Computed values

## monoclinic RhPd2Sn4 (space group C2/m)
DFT (r2SCAN) results
worst-axis resistivity scaling figure of merit ρ0 × λ: 26.9 ×10⁻¹⁶ Ω m²